[harmonic transition-state theory on r2SCAN+rVV10//rev-vdW-DF2] surface reaction RuF5* + AlH3* ⟶ AlH3F* + RuF4* on the Al/Ru-terminated RuAl(110) slab (remark: the same calculation in rev-vdW-DF2 missed its lab check on barriers; the energy of spin polarization is rev-vdW-DF2's; the slab's lower magnetic state isn't used): log10 of the reverse rate constant in s⁻¹ at 300 °C, per site at unit coverages = 0.9
[r²SCAN] Hf on Si's site near the interface of monoclinic HfO2(001) on amorphous SiO2, 2.6 Å into the amorphous SiO2 from interface 2, at a site bonded to 4 O (remark: one site in one model; includes a wider rearrangement of the stack; involves a charge at which the stack's own anions bond to each other; its depth differs with its charge; the same calculation in HSE06 missed its lab check): defect level (+2/0) measured from the valence band edge of monoclinic HfO2 = 0.66 eV
[r2SCAN+rVV10] low-density a-SiO2, reaction Si-O + H2 → Si-H + H-O of one molecule with one Si-O bond, at one 1.63 Å bond picked for a low transition state, with the attacked Si bonded to 4 O, and the leaving O to 2 Si at an angle of 125° to the bond (remark: barely checked against measurements; the glass is a bond-switching model; probably about 0.2 eV too low, to judge by coupled cluster on molecules): ETS (vs. free gas + empty glass) = 1.99 eV, activation energy relative to the molecule's lowest-energy state next to the bond = 2.08 eV
[r²SCAN] Ta2AlC (P6_3/mmc), vacancy-assisted Ti migration, starting from Ti on Al's site and a vacancy of Al, whose lowest pair has Ti moved to Ta's site (remark: not checked against measurements; the host rearranges differently round the pair and the lone vacancy): solute–vacancy binding energy (positive = attractive) = 0.20 eV
[rev-vdW-DF2] elementary step cyclo[C(CH2O)CHCHCHCH]* + O* -> cyclo[C(CHO)CHCHCHCH]* + OH* on the Pt(111) surface (remark: this method missed its lab check): ΔE‡ from the separately adsorbed reactants = 1.18 eV
[LAK on r2SCAN geometries] Zn2SnO4 (P4122) with 12.5% In substitution for Zn (3.1×10²¹ cm⁻³), periodic array of neutral dopants, site beside 4 O, at the undoped r2SCAN lattice, site symmetry 2, no spin-orbit coupling (remark: the same calculation in HSE06 missed its lab check; another form is close in energy, and other methods may prefer it): c-axis optical effective mass of the undoped host at the same electron density in the rigid-band approximation = 0.566 m0, optical effective mass perpendicular to the c axis (undoped host, rigid bands, same electron concentration) = 0.579 m0
[r²SCAN] MgO (magnesium oxide) (Fm-3m), Al substituting for Mg paired with B substituting for Mg, charge +2, atom: O with 1 B at 1.41 Å and 4 Mg at 2.17 to 2.25 Å, 1.4 Å from the defect: O Bader charge q (ground state) = -1.66 e, O Bader charge variation ΔQ with respect to the perfect lattice = 0.01 e
[binary-encounter-Bethe (BEB) theory on Hartree-Fock orbitals with an ωB97M-V threshold] gaseous MgCp(iPr), name: (cyclopentadienyl)(isopropyl)magnesium (remark: not checked against measurements): electron energy at the ionization cross section maximum = 70 eV
[LAK on r2SCAN geometries] amorphous oxide with a metal composition of In:Ga:Zn = 1:1:2, O atom (neighbours Zn at 1.88 Å (which has 3 O), Zn at 1.98 Å (4 O), Zn at 2.07 Å (4 O), In at 2.17 Å (6 O); 3.48 Å from the defect) at an O vacancy with one H 4.3 Å away (charge -1; as H on metal; the missing O was bonded to 2 In and 2 Zn; the metals nearest to the vacant site are In at 1.7 Å, Zn at 1.9 Å, Zn at 2.0 Å, Zn at 2.6 Å and Zn at 3.3 Å) (remark: such values missed their lab check; a learned potential made the glass; it may ionize in a larger cell; metals trap two of the electrons, and in HSE06 such forms are almost never as stable as charge +1; includes a lasting rearrangement of the glass): ¹⁷O QCC (C_Q) = 1.78 MHz, quadrupolar asymmetry = 0.42
[rev-vdW-DF2] bare (110)-oriented copper surface, ordered monolayer of the amine C6H7N (R-NH2 → RNH2*, R = phenyl), 3.19 molecules per nm², 2 per cell (remark: not checked against measurements): surface work function prior to functionalisation = 4.73 eV
[transition-state theory on r2SCAN+rVV10] GaSb (110) surface, otherwise clean, reaction C2H5* → H* + C2H4(g) (β-hydride elimination; the group's β H atom goes to a surface Sb atom that is three or more bonds from its site) at two bonded surface atoms (Ga-C2H5 and bare Sb), 1.58 nm² cell (remark: not checked against measurements; the products lie above the transition state): lg(k/s⁻¹) at 400 °C = 0.1, lg(k/s⁻¹) at 550 °C = 2.4, lg(k/s⁻¹) at 700 °C = 4.0
[rev-vdW-DF2] TS for inward diffusion of F into Si-terminated tetragonal WSi2(112), the most weakly bound atom of an adsorbed layer of 4.8 F atoms/nm² (4 per cell), with the others left on the surface, between its most stable site on the surface and that up to 2.15 Å deep (remark: the saddle leads to a state with another adatom moved): signed vertical distance of F above the clean slab's top atoms = -0.70 Å, shortest F–Si distance = 1.83 Å, shortest F–W distance = 2.25 Å, minimum separation between this F and the remaining F adatoms = 3.39 Å, net Bader charge of F = -0.90 e
[GGA-PBEsol] H:Si0.5Ge0.5(100)-2×1 with both atoms of every dimer singly H-terminated, band of the antisymmetric C-H stretch of CH3 bonded to N (the lower in wavenumber of 2 such; 5 modes per cell) at the reacting site after the step Si-H* + Hf(NEtMe)4 → Si-Hf(NEtMe)3* + HNEtMe, 1.2 nm² cell (remark: one random arrangement of the alloy; the product may have lower forms): mean length of the bonds involved in the stretch = 1.111 Å
[RPBE on r2SCAN geometries] TaN (tantalum nitride) (P-6m2), Li_i migration (remark: not checked against measurements): 3D migration barrier = 5.30 eV, highest saddle-point energy along the Li diffusion path relative to bulk Li = 8.51 eV
[transition-state theory on rev-vdW-DF2 with r2SCAN+rVV10's prefactor] isolated B adatom on the clean (010) surface of NiSi (space group Pnma, shortest axis b) (remark: the same calculation in r2SCAN+rVV10 missed its lab check on barriers; a lower route may have been missed; it lies within the top layers, so is no ordinary adatom; probably depends on the cell's size; the thin slab distorts; the surface is metastable, as it has a lower form; the prefactor is assumed, and may be tenfold off): single-path hopping rate in the second most favorable direction at 25 °C = 3.1e-07 s⁻¹, single-path hopping rate in the second most favorable direction at 100 °C = 0.0026 s⁻¹, single-path hopping rate in the second most favorable direction at 250 °C = 80 s⁻¹, single-path hopping rate in the second most favorable direction at 400 °C = 25000 s⁻¹
[r²SCAN] amorphous In-Zn mixed oxide with a molar In-to-Zn ratio of 1:5, Zn atom (bonded to 4 O; to 5 O without the defect; 2.56 Å from the defect) at an O vacancy holding two H (charge +2; as one H on metal and a hydroxyl; the missing O was bonded to 4 Zn; nearest metals Zn at 1.7 Å, Zn at 2.0 Å, Zn at 2.2 Å, Zn at 2.6 Å and In at 3.1 Å) (remark: such values missed their lab check; a learned potential made the glass; includes a lasting rearrangement of the glass): ⁶⁷Zn quadrupolar coupling constant C_Q = -23.2 MHz, quadrupolar asymmetry = 0.75